DFT results

Compound & Space group & System & Functional & Remark & Result \\
\hline
rutile O₂Ti & P4₂/mnm & palladium-for-titanium substitution (PdTi), net magnetization 1 μB (q = -1), 2 μB (q = -2) & HISS & depends on the cell's size; the host also self-traps holes; such values missed their lab check & vertical transition energy for radiative hole capture, initial charge state -2 1.10 eV; vertical photoionisation energy for hole release from charge state -1 3.79 eV \\
rhombohedral perovskite AlLaO₃ & - & manganese-for-aluminum substitution (MnAl), net magnetization 4 μB (q = 0), 5 μB (q = -1) & DD-r2SCAN & such values missed their lab check & Eem for electron capture at q = 0 (vertical, if radiative) 0.81 eV; E_opt (vertical), electron photoionization to the conduction band from charge -1 3.80 eV; vertical transition energy for radiative hole capture, initial charge state -1 2.44 eV; vertical photoionisation energy for hole release from charge state 0 5.44 eV \\
MgO & Fm-3m & Au on Mg's site, net spin 2 μB at charge +1 and 1 μB at charge 0 & HISS & the spin is unsure; such values missed their lab check & Eem for electron capture at q = +1 (vertical, if radiative) 3.39 eV; E_opt (vertical), electron photoionization to the conduction band from charge 0 6.24 eV; vertical transition energy for radiative hole capture, initial charge state 0 1.57 eV; vertical photoionisation energy for hole release from charge state +1 4.42 eV \\
β-N₄Si₃ & P6₃/m & carbon–boron complex (CSi–BSi), M_tot = 1 μ_B at q = 0, M_tot = 0 μ_B at q = -1, metastable state at q = 0 & r2SCAN & the pair isn't bound at some charges; such energies were too low in their lab check & Eem for electron capture at q = 0 (vertical, if radiative) 3.97 eV; vertical photoionisation energy for hole release from charge state 0 1.02 eV \\
HfO₄Zr & Pc & vacancy–scandium complex (VO–ScHf), O position, neighbour shell 2 Hf + 1 Zr averaging 2.11 Å, spin moment 0 μB at q = +1, 1 μB at q = 0 & HISS & the host also self-traps holes; such values missed their lab check & vertical transition energy for radiative hole capture, initial charge state 0 3.50 eV; vertical photoionisation energy for hole release from charge state +1 5.90 eV \\
β-Ga2O3 & C2/m & C on O's site next to a vacancy of O, on the O site with 3 Ga neighbours at a mean 1.91 Å and the O site with 4 Ga neighbours at a mean 2.01 Å, net spin 0 μB at charge +2 and 1 μB at charge +1, in a metastable form at charge +2 & HISS & one charge is never the lowest (negative U); such values missed their lab check & Eem for electron capture at q = +2 (vertical, if radiative) 1.95 eV; E_opt (vertical), electron photoionization to the conduction band from charge +1 3.99 eV \\
cubic BAs & F-43m & Cr on B's site, net spin 3 μB at charge 0 and 4 μB at charge -1 & DD-r2SCAN & such values missed their lab check & Eem for electron capture at q = 0 (vertical, if radiative) 0.53 eV; E_opt (vertical), electron photoionization to the conduction band from charge -1 0.85 eV; vertical transition energy for radiative hole capture, initial charge state -1 1.03 eV; vertical photoionisation energy for hole release from charge state 0 1.35 eV \\
4H-CSi & - & carbon–scandium complex (Cᵢ–Sc_Si), quasi-cubic Si site, spin moment 0 μB in charge state +1 and 1 μB in charge state 0 & HSE06 & such energies were too low in their lab check & Eem for electron capture at q = +1 (vertical, if radiative) 0.85 eV; E_opt (vertical), electron photoionization to the conduction band from charge 0 2.29 eV; vertical transition energy for radiative hole capture, initial charge state 0 0.85 eV; vertical photoionisation energy for hole release from charge state +1 2.29 eV \\